r2SCAN+rVV10 predicts that a surface Ni atom (bonded to 5 Si, and to Ti of the adsorbate; 0.1 Å below the adsorbate-free surface's top heavy atom) beside reacted TiBr4 (split into Br3Ti (on Ni and Si) and Br (on Si)) on clean NiSi(010) surface (indexed in Pnma with b as the shortest axis) (0.89 nm⁻² coverage) (remark: the thin slab distorts; the surface is metastable, as it has a lower form; other products may be lower) has a distance from Ni to its nearest bonded Si neighbour of 2.30 angstrom, a distance from Ni to its farthest bonded Si neighbor of 2.57 angstrom and an interatomic distance of the Ni-Ti bond (substrate to adsorbate) of 2.41 angstrom.